Simulation summary

crystal; space group; system; functional; remark; result
Ti2CN; I4_1/amd; Co in an interstitial position, alloy with an ordered atomic arrangement; RPBE on r²SCAN geometries; not checked against measurements; solution energy (against bulk Co) 5.22 eV
7 at.% F-doped silica glass (SiOF) modeled as Si36F8O68; -; one N2 molecule, most stable site in a single supercell, center 3.11 Å from the nearest unperturbed host atom, shortest guest–host distance d(N–F) = 3.07 Å; rev-vdW-DF2 on r²SCAN+rVV10 geometries; "not checked against measurements; the glass is a bond-switching model"; solution energy (from the free gas, negative if bound) -0.28 eV
added aluminum atom in amorphous SiOₓ at x = 1.75; -; defect charge 0, energetically preferred site of each cell, arithmetic mean over cells; HSE06 on r²SCAN geometries; "not checked against measurements; the glass is a bond-switching model"; solution energy (against a free Al atom) -1.20 eV
WSi2; I4/mmm; Al on W's site; r²SCAN; "not checked against measurements; may not be converged with the cell's size"; solution energy (against bulk Al and bulk W) 3.44 eV
a-SiCN:H with 21 at.% H (modeled as Si46N32C26H28); -; one Ne atom, most stable site in a single supercell, center 2.34 Å from the nearest unperturbed host atom, shortest guest–host distance d(Ne–H) = 2.35 Å; r²SCAN on r²SCAN+rVV10 geometries; "not checked against measurements; the glass is a bond-switching model; bonds of the glass change; counted from a lower form of the glass"; solution energy (from the free gas, negative if bound) -0.05 eV
TiAlN2; I4_1/amd; Mn substitutional on Al, alloy with an ordered atomic arrangement; r²SCAN; not checked against measurements; solution energy (against bulk Mn and bulk Al) 1.27 eV
organosilicate glass (SiCOH) with one methyl group to each Si (modelled as Si22C22O33H66); -; one CH4 molecule, at one cell's lowest site, centred 2.48 Å from the nearest atom of the undisturbed glass, closest contact H to H 2.23 Å; r²SCAN on r²SCAN+rVV10 geometries; "not checked against measurements; the glass is a bond-switching model"; solution energy (from the free gas, negative if bound) 0.02 eV
K atom inserted into amorphous LaAlO3; -; +1 charge state, Fermi level at the middle of the gap, averaged over supercells using the most stable site in each; DD-PBE0 on r²SCAN geometries; "not checked against measurements; a learned potential made the glass"; solution energy (against a free K atom) -1.66 eV
copper (Cu); Fm-3m; B bound to a monovacancy, B with 12 Cu neighbors, incl. vacancy formation, μ_B from α-rhombohedral B; RPBE on rescaled r²SCAN geometries; not checked against measurements; solution energy (without zero-point energy) 1.99 eV
titanium carbide (TiC); Fm-3m; Ag substitutional on Ti, chemical potentials bounded by the elemental phases or spontaneous vacancy formation, competing compounds not considered; optB86b-vdW on r²SCAN geometries; not checked against measurements; "solution energy (Ti-rich, Ag from bulk Ag) 6.37 eV; solution energy (C-rich, Ag from bulk Ag) 5.51 eV"
amorphous GeS2; -; one Ar atom, at one cell's lowest site, centred 3.25 Å from the nearest atom of the undisturbed glass, closest contact Ar to Ge 3.40 Å; rev-vdW-DF2 on r²SCAN+rVV10 geometries; "not checked against measurements; a learned potential made the glass"; solution energy (from the free gas, negative if bound) -0.15 eV
NiAl; Pm-3m; Sn on Ni's site; optB86b-vdW on r²SCAN geometries; not checked against measurements; solution energy (against bulk Sn and bulk Ni) 3.54 eV